We ran one-shot HSE06 on r2SCAN+rVV10 orbitals and geometries on an unsupported (100) thin film of fluorite-structured CeO2 (Fm-3m) with 6 cation layers (adsorbate density 4 H2O/29 Å² on each face) (remark: not checked against measurements) and found that its energy relative to the bulk cubic (fluorite, Fm-3m) phase and free H2O at 0 K is -161.7 meV per cation.